| Crystal | Space group | Case | Functional | Remark | Result |
|---|---|---|---|---|---|
| Sn4Si3Ge5 | Cm | - | PBEsol | - | mass density 4.961 g/cm^3; nearest-neighbor distance averaged over all atoms 2.476 Å; lattice parameter a 18.18 Å; cell length b 4.175 Å; unit cell dimension c 8.359 Å; conventional unit cell angle β 103.4 degrees |
| Be4CuCd | F-43m | neutral V_{Be} defect, supercell of 24 atoms | WC | doubtful | density of electronic states g(E) within roughly 0.4 eV on either side of the Fermi level 0.143 states/eV per atom |
| GeSi3 | P3m1 | neutral V_{Ge} defect (site 1 of 3), supercell of 48 atoms | r²SCAN+rVV10 | - | calculated HOMO-LUMO gap 0.000 eV |
| BeBr2 | Ibam | - | HSE06@PBE | - | calculated band gap E_g 6.53 eV |